DFT results

Cu₂ZnGa₂Se₅ (Cm)
functional: HSE06
50th-percentile optical transition energy: 5.638 eV

Ba₂Mg₄GaSn₃ (P-4m2), V_Mg⁰ defect (site 2 of 3), 30-atom cell
functional: r2SCAN
density of states within about 0.4 eV of the Fermi energy: 0.437 states/eV per atom

Mg₂TiAu₃ (P4/mmm)
functional: PBEsol
magnetic moment per atom: 0.12 Bohr magnetons per atom

CoNi3Si8 (Cmmm)
functional: r2SCAN
density of states within about 0.4 eV of the Fermi energy: 0.175 states/eV per atom

CsCrI₃ (Pbcn), Se_I defect (site 1 of 2), 1 in 24
functional: BLYP
remark: doubtful: it includes the strain energy of another functional's geometry
energy of substitution: 0.23 eV

K₂NbCl₆ (P4/mnc), V_Nb⁰ defect, 36-atom cell
functional: rev-vdW-DF2
density of states within about 0.4 eV of the Fermi energy: 0.480 states/eV per atom

Mn2Pd9Ag (P4/mmm), neutral Mn-on-Ag antisite, 48-atom cell
functional: r2SCAN
mean outward displacement of first-shell atoms from the defect site: -0.029 Å
largest displacement of a host atom: 0.037 Å

Ta₂NbVN₄ (P-6m2), O_N defect (next to 3 Ta and 3 V), 1 in 16
functional: PBEsol
energy of substitution: -0.93 eV

In₃Al₂P₄Sb (Cm), V_In⁰ defect (site 3 of 3), 30-atom cell, from the pure elements
functional: PET-OMat-S+D3(BJ) (machine-learned potential)
formation enthalpy: 3.77 eV

TiAu, (100) thin film, about 14 Å thick, with Pt for the outermost Au
functional: HSE06
density of states within about 0.2 eV of the Fermi energy: 0.524 states/eV per atom
near-E_F spin polarization: 15.29 %
largest single-site spin moment (m_max): 1.314 μ_B

Ba₈AuN₂ (P-1), P_N defect, 1 in 6
functional: AM05
density of states within about 0.4 eV of the Fermi energy: 0.632 states/eV per atom

CaTi2N3 (Immm)
functional: PBEsol
volume per atom: 11.6 A^3/atom

BaPdZn₂ (R3m)
functional: HSE06
density of states within about 0.2 eV of the Fermi energy: 0.493 states/eV per atom
mean carrier speed at the Fermi energy: 6.254 10⁵ m/s

Hf2VPt (P4/mmm)
functional: vdW-DF2
density of states within about 0.2 eV of the Fermi energy: 0.998 states/eV per atom
mean carrier speed at the Fermi energy: 3.597 10⁵ m/s

Pb₆S₅ (C2/m), (1 1 0) face, 11.8 Å film
functional: HSE06
density of states within about 0.2 eV of the Fermi energy: 0.203 states/eV per atom

Pt₂Co₃Cu₃ (C222)
functional: PBEsol
Poisson's ratio (Hill): 0.335
longitudinal sound velocity v_l (polycrystalline): 4.944 km/s
transverse acoustic velocity v_T in polycrystalline form: 2.466 km/s
θ_D from elastic constants: 359.1 K

TaWSi₄ (P4/mmm), (1 0 1) face, 12.0 Å film
functional: PBEsol
density of states within about 0.2 eV of the Fermi energy: 0.435 states/eV per atom

Au₄Ag₇Sb (C2/m), (1 1 0) face, 11.2 Å film
functional: PBEsol
surface energy γ: 1.08 J m-2

Mg₃Y (Pm-3m), V_Y⁰ defect, 32-atom cell
functional: LAK
remark: doubtful
density of states within about 0.4 eV of the Fermi energy: 0.673 states/eV per atom

Ca₅VO₆ (C2/m), v_Ca⁰ defect (site 1 of 3), 36-atom cell, from the pure elements
functional: r2SCAN
remark: not the ground state
formation enthalpy: 3.10 eV

FeCo₄Ni₇ (P-1), (0 0 1) face, 12.0 Å film
functional: r²SCAN+rVV10
magnetic moment per atom: 1.30 Bohr magnetons per atom

LaB₇C (P-6m2)
functional: optPBE-vdW
remark: doubtful: the cell and its end members may not have kept one structure
alloy formation enthalpy from the P6/mmm parent compounds LaC₈ and LaB₈: -76.04 meV per atom

PtNiZn3 (C2/c)
functional: r²SCAN+rVV10
density of states within about 0.2 eV of the Fermi energy: 0.281 states/eV per atom

ZrGa2Al (I-4m2)
functional: MACE-MPA-0 (machine-learned potential)
volume per atom: 17.2 A^3/atom

Ra₂CaSeO₆ (Fm-3m), (1 1 0) face, 8.8 Å film
functional: HSE06
computed lowest direct bandgap: 2.973 eV

TiCrAs (P-62m), (10-10) face, 17.0 Å film
functional: PBEsol
magnetic moment per atom: 0.19 Bohr magnetons per atom

H-phase Ti₂AlN, Pt_Al defect, 12.5% Pt
functional: r2SCAN
cell parameter a: 2.975 Å
unit cell dimension c: 13.61 Å
mean dopant–neighbour distance over the 12 closest atoms: 2.899 Å
atomic volume change ΔΩ/Ω_0: -0.212 %

Sc₃Ru₂Au (P4/mmm)
functional: PBEsol
density of states within about 0.4 eV of the Fermi energy: 0.431 states/eV per atom

Fe₂PtCoNi₅ (Cm)
functional: PBEsol
density of states within about 0.4 eV of the Fermi energy: 1.047 states/eV per atom
near-E_F spin polarization: -53.57 %
largest single-site spin moment (m_max): 2.793 μ_B
alloy formation enthalpy from the C2/m parent compounds Fe₂PtNi₆ and Fe₂PtCo₆: -1.114 meV per atom

Ba₃SrMg₈ (R3m), Ca_Mg defect (site 4 of 4), 1 in 32
functional: PBEsol
density of states within about 0.4 eV of the Fermi energy: 0.881 states/eV per atom

Fe₂P₂O₇ (C2/m), Si_P defect, 1 in 6
functional: r2SCAN
net spin magnetic moment per cell: 25 μ_B
largest single-site spin moment (m_max): 3.733 μ_B

Cd₄Zn₃SeS₆ (C2), far pair
functional: HSE06
cell parameter a: 5.697 Å
b-axis lattice constant: 40.44 Å
unit cell dimension c: 5.697 Å
d_min(Se–Se): 6.311 Å